Compound; Space group; System; Method; Remark; Result
C5FeO5; C2/c; -2% biaxial strain in the (001) plane; HSE06+D3; doubtful; direction-averaged hole mass m_h (harmonic mean) 6.156 m_e
ZnMoN2; P-6m2; -; HISS; doubtful: it includes the strain energy of another functional's geometry; energy relative to the ordered P63/mmc structure 451.9 meV/atom
RuNi2Ga; P4/mmm; -; GGA-PBEsol; -; lowest zone-centre optic mode frequency (negative when imaginary) 120.6 cm⁻¹
H6SeSBr2; R3m; -; r²SCAN; -; theoretical lowest direct band-gap energy E_dir 4.839 eV
CF5NS2; P-1; +2% biaxial strain in the (100) plane; rev-vdW-DF2; -; theoretical band gap 2.71 eV
Sr2AlNbO6 (strontium aluminum niobate); Fm-3m; -; LDA; -; electron effective mass m* 0.85 m_e
Pb2HfZrO6; P4/mmm; on the lattice of Pb2HfTiO6; evGW0@r2SCAN; -; theoretical lowest direct band-gap energy E_dir 2.707 eV
ordered Ge0.25Si0.75; P3m1; -; MN12-SX; -; theoretical band gap 0.76 eV
VSnS2Se2; Pm; -; rev-vdW-DF2; -; average volume per atom 21.9 A^3/atom
CoSb2-type iridium pernitride; -; -0.5% uniaxial strain along [010]; r²SCAN; -; electron effective mass m* 1.49 m_e
Co8Pd3; C2/m; -; GGA-PBEsol; -; "ρ_calc 10.24 g/cm³; mean nearest-neighbor separation 2.507 Å; unit cell dimension a 8.033 Å; lattice constant b 3.601 Å; c lattice constant 9.222 Å; β (conventional cell) 105.9 deg"
La2MnFeO6; R-3; -; GGA-PBEsol; -; average volume per atom 11.4 A^3/atom
Ba2Pd2Ag; C2/c; -; GGA-PBEsol; -; compression modulus 51 GPa
Hf5Si3; P63/mcm; -; GGA-PBEsol; -; theoretical band gap 0.00 eV
AsSeO; I4/mmm; -; GGA-PBEsol; -; heat of formation -0.40 eV atom⁻¹
Pt2Ni3AgAl6; Amm2; -; r²SCAN; -; average volume per atom 13.3 A^3/atom
Zr3TaNb8; R3m; -; HISS; -; mean density of states in a window of roughly ±0.4 eV centred on E_F 1.348 states/eV per atom
HfWN2; P-6; -1.6% biaxial strain in the (10-10) plane; sX-LDA; -; theoretical band gap 0.00 eV
Ti3B2O; C2/m; -; GGA-PBEsol; -; mean density of states in a window of roughly ±0.4 eV centred on E_F 0.291 states/eV per atom
RhCo6Pt; P-6m2; -; PBEsol+DMFT; -; "maximum long-time d-shell magnetic moment in the paramagnetic phase 0.887 μB; maximum instantaneous local moment of a d shell 1.675 μB; quasiparticle mass renormalization 2.222"
Cu2BiInSe4; I-42m; -; GGA-PBEsol; -; theoretical lowest direct band-gap energy E_dir 0.938 eV
C18H10Br2O2S2; P21/c; -; HSE06+D3(BJ); -; "theoretical lowest direct band-gap energy E_dir 1.917 eV; direction-averaged hole mass m_h (harmonic mean) 4.501 m_e"
CsRbBr2F4; R-3m; -; PET-MAD-S 1.6 (machine-learned potential); without LO-TO splitting; highest-frequency Γ mode without LO–TO splitting 470 cm⁻¹
Cu2Co2TeO6; C2/m; -; OFR2; -; largest local spin magnetic moment μ_spin 2.589 μB